First-principles data

Within LDA, CdBe4S5 (space group R3m) is found to have a calculated smallest direct gap of 1.761 eV.
TiHfCN (space group P3m1) was studied in PBE, where its enthalpy of formation equals -0.77 eV atom⁻¹.
PbZnS2 (space group P3m1) was studied in PBEsol, where its electron effective mass equals 0.41 m_e.
YSc4In2N7 (space group R3m) was studied in AM05 (remark: doubtful: it includes the strain energy of another functional's geometry), where its enthalpy of formation equals -1.48 eV atom⁻¹.